Calculations on a gold atom occupying a platinum lattice site (Au_Pt) in Al2 Pt1 (space group Fm3̄m, cubic) with r2SCAN yield a net Bader charge of gold of -3.38 e, a magnetic moment on the Au atom of 0 μ_B, an Ω_rel of 3.2 Å3 and a d_min(Au-Al) of 2.62 Å.
With r2SCAN, we obtain for Au-for-W substitution in amorphous Ru₄₆W₂₈N₂₆ (averaged over sites) (remark: a learned potential made the glass) a QB(Au) of -0.28 e, a Bader atomic volume of Au of 17.9 Å3, a local magnetic moment of Au of 0 μ_B and a nearest-neighbour distance from Au of 2.42 Å.